Simulation summary

cleavage of the Si–N bond of the silicon nitride cluster model Si(NH2)3-NHSiH3 by HCl in aqueous solution, associative route in 1 M pre-associated etchant with 3 extra explicit solvent waters by ωB97M-V/SMD//B3LYP-D4 (remark: this method missed its lab check; probably overstates the barrier, as another protonated group would leave first; ωB97M-V's Si-N barriers are far below those from measured etch rates) => gas-phase ΔE_el part of the activation Gibbs energy at 25 °C 105.6 kJ mol⁻¹, continuum solvation contribution to the Gibbs energy of activation at 25 °C 59.7 kJ mol⁻¹, ZPE correction to the activation free energy at 25 °C -23.5 kJ mol⁻¹, thermal enthalpy correction to ΔG‡ (excluding ZPE) at 25 °C 4.4 kJ mol⁻¹, −TΔS contribution to ΔG‡ at 25 °C -10.3 kJ mol⁻¹
the aqueous cleavage of the Si-Sn bond of SiH3-SnH3 (a cluster model of SiGeSn) by water, 3 further explicit waters, in pure water, direct path with no adduct by ωB97M-V/SMD//B3LYP-D4 (remark: this method missed its lab check) => gas-phase ΔE_el part of the activation Gibbs energy at 25 °C 207.5 kJ mol⁻¹, continuum solvation contribution to the Gibbs energy of activation at 25 °C -156.9 kJ mol⁻¹, ZPE correction to the activation free energy at 25 °C -6.7 kJ mol⁻¹, thermal enthalpy correction to ΔG‡ (excluding ZPE) at 25 °C 1.9 kJ mol⁻¹, −TΔS contribution to ΔG‡ at 25 °C 30.6 kJ mol⁻¹
HF-induced Si–H bond breaking in the silicon model cluster Si(SiH3)2(OH)–H in water, associative pathway, 3 additional explicit waters, etchant concentration 1 mol/L by ωB97M-V/SMD//B3LYP-D4 (remark: this method missed its lab check) => gas-phase ΔE_el part of the activation Gibbs energy at 25 °C 27.0 kJ mol⁻¹, continuum solvation contribution to the Gibbs energy of activation at 25 °C -6.6 kJ mol⁻¹, ZPE correction to the activation free energy at 25 °C -3.4 kJ mol⁻¹, thermal enthalpy correction to ΔG‡ (excluding ZPE) at 25 °C 0.7 kJ mol⁻¹, −TΔS contribution to ΔG‡ at 25 °C 47.7 kJ mol⁻¹
Ge–O bond cleavage in Ge(OH)3-OH by F⁻ in aqueous solution, associative pathway, 3 additional explicit waters, etchant concentration 1 mol/L by ωB97M-V/SMD//B3LYP-D4 (remark: this method missed its lab check) => gas-phase ΔE_el part of the activation Gibbs energy at 25 °C -64.6 kJ mol⁻¹, continuum solvation contribution to the Gibbs energy of activation at 25 °C 68.3 kJ mol⁻¹, ZPE correction to the activation free energy at 25 °C 4.4 kJ mol⁻¹, thermal enthalpy correction to ΔG‡ (excluding ZPE) at 25 °C -7.2 kJ mol⁻¹, −TΔS contribution to ΔG‡ at 25 °C 68.6 kJ mol⁻¹
H3O⁺-assisted cleavage of the Hf–N bond in Hf(OH)3-NH2 (a model cluster for the oxidized hafnium nitride surface) by HF in water, explicit solvation by 3 extra waters, 1 molar etchant in preassociated form, bond from metal to entering group formed first by ωB97M-V/SMD//B3LYP-D4 (remark: this method missed its lab check; the metal has fewer neighbors than in many solids, so may react far more easily than its film; the metal may hold too few waters; ωB97M-V's barriers on metals are below measured ones) => gas-phase ΔE_el part of the activation Gibbs energy at 25 °C 100.4 kJ mol⁻¹, continuum solvation contribution to the Gibbs energy of activation at 25 °C -37.4 kJ mol⁻¹, ZPE correction to the activation free energy at 25 °C -5.5 kJ mol⁻¹, thermal enthalpy correction to ΔG‡ (excluding ZPE) at 25 °C -0.5 kJ mol⁻¹, −TΔS contribution to ΔG‡ at 25 °C 0.1 kJ mol⁻¹
rupture of the Ge–N linkage of Ge(OH)3-NH2, a molecular model of the oxidised germanium nitride surface, by the F⁻ anion in aqueous medium, associative pathway, 3 additional explicit waters, etchant concentration 1 mol/L by ωB97M-V/SMD//B3LYP-D4 (remark: this method missed its lab check) => gas-phase ΔE_el part of the activation Gibbs energy at 25 °C -108.0 kJ mol⁻¹, continuum solvation contribution to the Gibbs energy of activation at 25 °C 73.6 kJ mol⁻¹, ZPE correction to the activation free energy at 25 °C 9.6 kJ mol⁻¹, thermal enthalpy correction to ΔG‡ (excluding ZPE) at 25 °C -8.1 kJ mol⁻¹, −TΔS contribution to ΔG‡ at 25 °C 71.2 kJ mol⁻¹
Si–N bond scission by aqueous HF/CH3COOH in the SiN_x model cluster SiF3-N(SiH3)2, associative route in 1 M pre-associated etchant with 3 extra explicit solvent waters by ωB97M-V/SMD//B3LYP-D4 (remark: this method missed its lab check; ωB97M-V's Si-N barriers are far below those from measured etch rates) => gas-phase ΔE_el part of the activation Gibbs energy at 25 °C -20.6 kJ mol⁻¹, continuum solvation contribution to the Gibbs energy of activation at 25 °C 63.9 kJ mol⁻¹, ZPE correction to the activation free energy at 25 °C -3.8 kJ mol⁻¹, thermal enthalpy correction to ΔG‡ (excluding ZPE) at 25 °C 3.0 kJ mol⁻¹, −TΔS contribution to ΔG‡ at 25 °C -9.7 kJ mol⁻¹
aqueous-phase Si–O bond scission via O-attack of NH2OH on the SiO2 model cluster Si(OH)2F-OSi(OH)3, associative pathway, 3 additional explicit waters, etchant concentration 1 mol/L by ωB97M-V/SMD//B3LYP-D4 (remark: this method missed its lab check) => gas-phase ΔE_el part of the activation Gibbs energy at 25 °C -7.9 kJ mol⁻¹, continuum solvation contribution to the Gibbs energy of activation at 25 °C 5.7 kJ mol⁻¹, ZPE correction to the activation free energy at 25 °C 11.5 kJ mol⁻¹, thermal enthalpy correction to ΔG‡ (excluding ZPE) at 25 °C -4.5 kJ mol⁻¹, −TΔS contribution to ΔG‡ at 25 °C 65.5 kJ mol⁻¹
aqueous InF2(H2O)-OIn(OH)2(H2O) + HF2⁻ reaction (In–O cleavage, In2O3 cluster model), 1 M etchant, 3 more waters treated explicitly, bond from the metal to the incoming group forms first by ωB97M-V/SMD//B3LYP-D4 (remark: this method missed its lab check; the metal has fewer neighbors than in many solids, so may react far more easily than its film; the metal may hold too few waters; ωB97M-V's barriers on metals are below measured ones; forms with a further bridge, which can be much lower, were left out) => gas-phase ΔE_el part of the activation Gibbs energy at 25 °C -15.4 kJ mol⁻¹, continuum solvation contribution to the Gibbs energy of activation at 25 °C 60.5 kJ mol⁻¹, ZPE correction to the activation free energy at 25 °C 0.8 kJ mol⁻¹, thermal enthalpy correction to ΔG‡ (excluding ZPE) at 25 °C -4.4 kJ mol⁻¹, −TΔS contribution to ΔG‡ at 25 °C 8.9 kJ mol⁻¹
the aqueous cleavage of the Si-O bond of Si(NH2)2(OH)-OSiH3 (a cluster model of silicon oxynitride) by acid hydrolysis with H3O⁺, 3 further explicit waters, etchant at 1 mol/L, associative path by ωB97M-V/SMD//B3LYP-D4 (remark: this method missed its lab check; probably overstates the barrier, as another protonated group would leave first) => gas-phase ΔE_el part of the activation Gibbs energy at 25 °C 49.8 kJ mol⁻¹, continuum solvation contribution to the Gibbs energy of activation at 25 °C 4.7 kJ mol⁻¹, ZPE correction to the activation free energy at 25 °C -8.4 kJ mol⁻¹, thermal enthalpy correction to ΔG‡ (excluding ZPE) at 25 °C -6.7 kJ mol⁻¹, −TΔS contribution to ΔG‡ at 25 °C 16.8 kJ mol⁻¹
the aqueous cleavage of the Si-C bond of Si(CH3)3-CH3 (a cluster model of a low-k organosilicate) by acid hydrolysis with H3O⁺, 3 further explicit waters, etchant at 1 mol/L, dissociative path by ωB97M-V/SMD//B3LYP-D4 (remark: this method missed its lab check; probably too high, as the hydronium must stay beside the bond) => gas-phase ΔE_el part of the activation Gibbs energy at 25 °C 85.1 kJ mol⁻¹, continuum solvation contribution to the Gibbs energy of activation at 25 °C 21.4 kJ mol⁻¹, ZPE correction to the activation free energy at 25 °C -1.6 kJ mol⁻¹, thermal enthalpy correction to ΔG‡ (excluding ZPE) at 25 °C -0.1 kJ mol⁻¹, −TΔS contribution to ΔG‡ at 25 °C 51.0 kJ mol⁻¹
aqueous cleavage of the Ga-O bond of Ga(OH)2(H2O)-OZn(OH)(H2O)2 (a cluster model of an oxide of In, Ga, Zn or Sn, such as IGZO or ITO) by acid hydrolysis with H3O⁺, 3 extra explicit H2O, [etchant] = 1 M, hydrolysis pathway by ωB97M-V/SMD//B3LYP-D4 (remark: this method missed its lab check; the metal has fewer neighbors than in many solids, so may react far more easily than its film; the metal may hold too few waters; ωB97M-V's barriers on metals are below measured ones; forms with a further bridge, which can be much lower, were left out) => gas-phase ΔE_el part of the activation Gibbs energy at 25 °C 75.1 kJ mol⁻¹, continuum solvation contribution to the Gibbs energy of activation at 25 °C -5.0 kJ mol⁻¹, ZPE correction to the activation free energy at 25 °C -3.1 kJ mol⁻¹, thermal enthalpy correction to ΔG‡ (excluding ZPE) at 25 °C -3.3 kJ mol⁻¹, −TΔS contribution to ΔG‡ at 25 °C 6.0 kJ mol⁻¹
aqueous-phase Si–O bond scission via O-attack of NH2OH on the SiO2 model cluster Si(OSiH3)2(OH)-OSiH3, associative pathway, 3 additional explicit waters, etchant concentration 1 mol/L by ωB97M-V/SMD//B3LYP-D4 (remark: this method missed its lab check) => gas-phase ΔE_el part of the activation Gibbs energy at 25 °C -10.9 kJ mol⁻¹, continuum solvation contribution to the Gibbs energy of activation at 25 °C 22.4 kJ mol⁻¹, ZPE correction to the activation free energy at 25 °C 12.6 kJ mol⁻¹, thermal enthalpy correction to ΔG‡ (excluding ZPE) at 25 °C -5.4 kJ mol⁻¹, −TΔS contribution to ΔG‡ at 25 °C 70.0 kJ mol⁻¹
aqueous cleavage of the Si-F bond of Si(OSiH3)2(OH)-F (a cluster model of fluorinated SiO2) by water, associative pathway in pure water, 3 extra explicit H2O by ωB97M-V/SMD//B3LYP-D4 (remark: this method missed its lab check) => gas-phase ΔE_el part of the activation Gibbs energy at 25 °C 36.0 kJ mol⁻¹, continuum solvation contribution to the Gibbs energy of activation at 25 °C -28.9 kJ mol⁻¹, ZPE correction to the activation free energy at 25 °C 5.8 kJ mol⁻¹, thermal enthalpy correction to ΔG‡ (excluding ZPE) at 25 °C -4.9 kJ mol⁻¹, −TΔS contribution to ΔG‡ at 25 °C 56.5 kJ mol⁻¹
aqueous-phase oxidation of Ge(OH)3-SiH3 (a cluster representing SiGe) at the Ge-Si bond by the HO2⁻ ion, stepwise oxidation mechanism, 3 additional explicit waters, etchant concentration 1 mol/L by ωB97M-V/SMD//B3LYP-D4 (remark: this method missed its lab check; ωB97M-V's barriers for Ge and SiGe are far above those from measured etch rates) => gas-phase ΔE_el part of the activation Gibbs energy at 25 °C 143.5 kJ mol⁻¹, continuum solvation contribution to the Gibbs energy of activation at 25 °C -48.1 kJ mol⁻¹, ZPE correction to the activation free energy at 25 °C -10.9 kJ mol⁻¹, thermal enthalpy correction to ΔG‡ (excluding ZPE) at 25 °C 3.6 kJ mol⁻¹, −TΔS contribution to ΔG‡ at 25 °C -8.0 kJ mol⁻¹
HCl-induced splitting of GeCl2(OH)-OGeH3 (GeO2 model cluster) at its Ge–O bond under aqueous conditions, associative route in 1 M pre-associated etchant with 3 extra explicit solvent waters by ωB97M-V/SMD//B3LYP-D4 (remark: this method missed its lab check) => gas-phase ΔE_el part of the activation Gibbs energy at 25 °C -93.8 kJ mol⁻¹, continuum solvation contribution to the Gibbs energy of activation at 25 °C 75.3 kJ mol⁻¹, ZPE correction to the activation free energy at 25 °C 6.3 kJ mol⁻¹, thermal enthalpy correction to ΔG‡ (excluding ZPE) at 25 °C 3.8 kJ mol⁻¹, −TΔS contribution to ΔG‡ at 25 °C 46.7 kJ mol⁻¹
Ge–Ge bond rupture on H₂O attack in aqueous medium (germanium represented by the cluster Ge(GeH3)(OH)2–GeH3), associative pathway in pure water, 3 extra explicit H2O by ωB97M-V/SMD//B3LYP-D4 (remark: this method missed its lab check; ωB97M-V's barriers for Ge and SiGe are far above those from measured etch rates) => gas-phase ΔE_el part of the activation Gibbs energy at 25 °C 93.7 kJ mol⁻¹, continuum solvation contribution to the Gibbs energy of activation at 25 °C -8.6 kJ mol⁻¹, ZPE correction to the activation free energy at 25 °C 3.1 kJ mol⁻¹, thermal enthalpy correction to ΔG‡ (excluding ZPE) at 25 °C -3.3 kJ mol⁻¹, −TΔS contribution to ΔG‡ at 25 °C 50.8 kJ mol⁻¹
HF-induced splitting of Si(OSiH3)2(OH)-OSiH3 (SiO2 model cluster) at its Si–O bond under aqueous conditions, associative pathway, 3 additional explicit waters, etchant concentration 1 mol/L by ωB97M-V/SMD//B3LYP-D4 (remark: this method missed its lab check) => gas-phase ΔE_el part of the activation Gibbs energy at 25 °C 0.6 kJ mol⁻¹, continuum solvation contribution to the Gibbs energy of activation at 25 °C -10.8 kJ mol⁻¹, ZPE correction to the activation free energy at 25 °C 9.8 kJ mol⁻¹, thermal enthalpy correction to ΔG‡ (excluding ZPE) at 25 °C -3.8 kJ mol⁻¹, −TΔS contribution to ΔG‡ at 25 °C 63.0 kJ mol⁻¹
HCl-induced splitting of Sc(OH)2(H2O)-OSc(OH)2(H2O) (Sc2O3 model cluster) at its Sc–O bond under aqueous conditions, explicit solvation by 3 extra waters, 1 molar etchant in preassociated form, bond from metal to entering group formed first by ωB97M-V/SMD//B3LYP-D4 (remark: this method missed its lab check; the metal has fewer neighbors than in many solids, so may react far more easily than its film; the metal may hold too few waters; ωB97M-V's barriers on metals are below measured ones; forms with a further bridge, which can be much lower, were left out) => gas-phase ΔE_el part of the activation Gibbs energy at 25 °C 49.3 kJ mol⁻¹, continuum solvation contribution to the Gibbs energy of activation at 25 °C 18.5 kJ mol⁻¹, ZPE correction to the activation free energy at 25 °C -0.5 kJ mol⁻¹, thermal enthalpy correction to ΔG‡ (excluding ZPE) at 25 °C -4.8 kJ mol⁻¹, −TΔS contribution to ΔG‡ at 25 °C 8.3 kJ mol⁻¹
aqueous acid attack by H3O⁺ on cluster-modeled SiO2 (SiF3-OSi(OH)2F) with hydrolytic Si-O bond rupture, associative pathway, 3 additional explicit waters, etchant concentration 1 mol/L by ωB97M-V/SMD//B3LYP-D4 (remark: this method missed its lab check; probably too high, as the hydronium must stay beside the bond) => gas-phase ΔE_el part of the activation Gibbs energy at 25 °C -5.1 kJ mol⁻¹, continuum solvation contribution to the Gibbs energy of activation at 25 °C -2.6 kJ mol⁻¹, ZPE correction to the activation free energy at 25 °C 12.1 kJ mol⁻¹, thermal enthalpy correction to ΔG‡ (excluding ZPE) at 25 °C -6.2 kJ mol⁻¹, −TΔS contribution to ΔG‡ at 25 °C 69.0 kJ mol⁻¹
aqueous cleavage of the Si-F bond of Si(SiH3)3-F (a cluster model of silicon after a halogen's etch) by water (helped by NH4⁺), 1 M etchant, +3 explicit H2O, direct reaction, no adduct formed by ωB97M-V/SMD//B3LYP-D4 (remark: this method missed its lab check) => gas-phase ΔE_el part of the activation Gibbs energy at 25 °C 35.2 kJ mol⁻¹, continuum solvation contribution to the Gibbs energy of activation at 25 °C -17.0 kJ mol⁻¹, ZPE correction to the activation free energy at 25 °C 4.5 kJ mol⁻¹, thermal enthalpy correction to ΔG‡ (excluding ZPE) at 25 °C -3.5 kJ mol⁻¹, −TΔS contribution to ΔG‡ at 25 °C 60.9 kJ mol⁻¹
Si–O bond cleavage in the borosilicate glass cluster model Si(OH)3–OB(OH)3⁻ by aqueous HF2⁻, associative pathway, 3 additional explicit waters, etchant concentration 1 mol/L by ωB97M-V/SMD//B3LYP-D4 (remark: this method missed its lab check; continuum solvation is poor at so high a charge) => gas-phase ΔE_el part of the activation Gibbs energy at 25 °C 222.6 kJ mol⁻¹, continuum solvation contribution to the Gibbs energy of activation at 25 °C -227.2 kJ mol⁻¹, ZPE correction to the activation free energy at 25 °C 3.7 kJ mol⁻¹, thermal enthalpy correction to ΔG‡ (excluding ZPE) at 25 °C -2.3 kJ mol⁻¹, −TΔS contribution to ΔG‡ at 25 °C 59.6 kJ mol⁻¹
F⁻-induced Si–N bond scission in Si(NH2)3-N(SiH3)2 (a cluster representing silicon nitride) in water, associative pathway, 3 additional explicit waters, etchant concentration 1 mol/L by ωB97M-V/SMD//B3LYP-D4 (remark: this method missed its lab check; ωB97M-V's Si-N barriers are far below those from measured etch rates) => gas-phase ΔE_el part of the activation Gibbs energy at 25 °C -55.1 kJ mol⁻¹, continuum solvation contribution to the Gibbs energy of activation at 25 °C 69.8 kJ mol⁻¹, ZPE correction to the activation free energy at 25 °C 11.5 kJ mol⁻¹, thermal enthalpy correction to ΔG‡ (excluding ZPE) at 25 °C -4.0 kJ mol⁻¹, −TΔS contribution to ΔG‡ at 25 °C 63.7 kJ mol⁻¹
aqueous cleavage of the Si-O bond of Si(CH=CH2)(OH)2-OSiH3 (a cluster model of a low-k film or a silane's monolayer) by HF2⁻, associative pathway, 3 additional explicit waters, etchant concentration 1 mol/L by ωB97M-V/SMD//B3LYP-D4 (remark: this method missed its lab check) => gas-phase ΔE_el part of the activation Gibbs energy at 25 °C -108.5 kJ mol⁻¹, continuum solvation contribution to the Gibbs energy of activation at 25 °C 85.4 kJ mol⁻¹, ZPE correction to the activation free energy at 25 °C 14.3 kJ mol⁻¹, thermal enthalpy correction to ΔG‡ (excluding ZPE) at 25 °C -3.7 kJ mol⁻¹, −TΔS contribution to ΔG‡ at 25 °C 62.0 kJ mol⁻¹